Simulation summary

B3LYP-D4/C-PCM with no outer waters predicts that the aqueous [MnO2(OH)2] complex (tetrahedral, doublet) has a manganese–oxo bond distance of 1.563 Å and a r(Mn-OH) of 1.746 Å.

HISS predicts that H interstitial in amorphous In-Ga-Zn-O (In:Ga:Zn = 2:1:2) (E_F − E_CBM = 0, Δμ = 0 with respect to ½H2) (remark: a learned potential made the glass; not checked against measurements) has a σ(E_f) at the most stable site across samples, q = +1 of 0.20 eV and a standard deviation of the per-sample minimum formation energy over sites for q = -1 (non-hydride configurations excluded at q = -1) of 0.19 eV.

transition-state theory on r2SCAN+rVV10 with PBEsol's prefactor predicts that Rh/Rh(111), single adatom at an A-type step with alternating Rh and W edge atoms (remark: this method missed its lab check on barriers; the slab's magnetism may be an artefact; the added element's arrangement is assumed) has a k_edge per path for hopping along the step foot (T = 25 °C) of 1.1e-07 s⁻¹, a k_edge per path for hopping along the step foot (T = 100 °C) of 0.00093 s⁻¹, a k_edge per path for hopping along the step foot (T = 250 °C) of 29 s⁻¹ and a k_edge per path for hopping along the step foot (T = 400 °C) of 8900 s⁻¹.

hybrid DFT (HSE06) predicts that C on O's site next to a vacancy of O in monoclinic HfO2 in P21/c (charge +1, spin 1/2, on the O site with 4 Hf at a mean 2.20 Å and the O site with 3 Hf at a mean 2.08 Å, about C1 symmetry, nucleus: O with 3 Hf at 2.01 to 2.17 Å, 3.03 Å from the atom with the most spin) (remark: this charge is never the stable one) has a p-orbital spin population in the atom's PAW sphere of 0.017 electrons.

r2SCAN-D4//PBE0-D3(BJ) predicts that the gas-phase reaction BH2(NEtMe) → BH + HNEtMe (remark: not checked against measurements; the program warned about an electronic state) has a reaction enthalpy ΔH_r at T = 298 K of 528.6 kJ/mol.

hybrid DFT (HSE06) gives an O vacancy with added N near the interface of amorphous SiO2 on amorphous InGaZnO4 (3.3 Å into the amorphous InGaZnO4 from interface 1) (remark: one site in one model; this method missed its lab check) an A_iso(14N) of the atom with the highest spin population, q = +2 of 36.7 MHz.

LAK on r2SCAN geometries gives an O atom (bonded to 3 Zn; to 4 Zn without the defect; 2.59 Å from the defect) at an O vacancy holding one H (charge +1; as H on metal; the missing O was bonded to 1 In, 1 Ga and 2 Zn; nearest metals Zn at 1.9 Å, Ga at 1.9 Å, In at 2.2 Å, Zn at 2.4 Å and In at 3.4 Å) in In-Ga-Zn oxide (amorphous, 1:1:2 metal atomic ratio) (remark: such values missed their lab check; a learned potential made the glass) a NQCC C_Q for ¹⁷O of 2.74 MHz.

r2SCAN+rVV10 predicts that CH2F2/a-SiO2 with 4.1 surface OH groups per nm² (undissociated, 0.69 molecules/nm²) (remark: one small patch, and a learned potential made the glass; the surface is metastable, as it has a lower form) has a surface deformation energy of 0.09 eV, a distortion energy of the adsorbate, E_dist,ads of 0.01 eV, an interaction energy between the deformed adsorbate and the deformed surface of -0.61 eV, an adsorption energy contribution from nonlocal vdW correlation of -0.16 eV, a zero-point vibrational energy difference upon adsorption of 0.02 eV and a highest normal-mode wavenumber of the adsorbate in the harmonic approximation of 3159 1/cm.

LAK on r2SCAN geometries predicts that an O atom (bonded to 2 Ga and 1 Zn at 1.84 to 1.94 Å) in In-Ga-Zn oxide (amorphous, 1:3:2 metal atomic ratio) (melt-quench model no. 2, without defects) (remark: such values missed their lab check; a learned potential made the glass) has a NQCC C_Q for ¹⁷O of 4.24 MHz.

ωB97M-V//r2SCAN+rVV10 predicts that the reaction SiMe3(NMe2) → SiMe3* + NMe2* (dissociative adsorption) on bare α-Al2O3(0001) (1.37 nm² cell) (remark: not checked against measurements) has an E_ads of the unreacted molecule (negative = bound) of -2.44 eV, an energy of reaction, from isolated reactants to product of -1.42 eV and an E(product, best site found) − E(separated reactants) of -1.51 eV.

scalar-relativistic r2SCAN predicts that a two-atom system of uncharged Be and Tl in free space (most stable electronic state found) has a highest occupied molecular orbital energy at a separation of 0.45 Å of -5.12 eV, a highest occupied molecular orbital energy at a separation of 0.5 Å of -5.14 eV, a highest occupied molecular orbital energy at a separation of 0.6 Å of -5.20 eV, a highest occupied molecular orbital energy at a separation of 0.7 Å of -5.89 eV, a highest occupied molecular orbital energy at a separation of 0.8 Å of -5.53 eV and a highest occupied molecular orbital energy at a separation of 0.9 Å of -5.40 eV.

PBE0-D3(BJ)//ωB97X-D3(BJ) predicts that neutral loss of CO on electron ionization of gaseous CoI(CO) (products: CoI⁺ + CO + 2 e⁻) (remark: not checked against measurements; an electronic state is unsure) has a thermochemical threshold at 0 K of 10.02 eV.

CCSD(T)//PBE0-D3(BJ) gives the gas-phase reaction Al(CH2tBu)Cl2 → AlCl2 + CH2tBu (remark: not checked against measurements) a BDE at 298 K of 335.7 kJ/mol.

B3LYP-D4/C-PCM with no outer waters predicts that [Si(C3H4O3)(OH)3]- (solvent: water) (trigonal bipyramidal, singlet, ligand bound by 1 alcohol O and 1 carboxyl O; ligand, in any protonation state: L-lactate) has a bond length from Si to the ligand's alcohol O of 1.684 Å, a distance from the Si center to the coordinated carboxyl oxygen of 1.976 Å, a shortest bond distance r(Si–OH) of 1.671 Å and a longest Si–O(hydroxo) distance of 1.703 Å.

CCSD(T)//ωB97X-D3(BJ) gives gas-phase Si2H3 fragmenting into SiHSiH and atomic hydrogen (parent molecule: disilenyl radical) (remark: not checked against measurements) a bond dissociation energy (BDE) at 0 K of 2.11 eV.

transition-state theory on rev-vdW-DF2//r2SCAN+rVV10 gives tetrakis(ethylmethylamido)hafnium adsorbed on a full inhibitor layer of butanethiol (bound by BuSH → C4H9S* + ½ H2; 5.7 per nm²) on clean (0001) surface of ruthenium (1.57 nm² supercell, gas pressure 10 Pa) (remark: not checked against measurements; with estimated vibrations) a log₁₀ of the equilibrium fractional surface coverage of the undissociated molecule at 250 °C, reactions excluded of -11.9.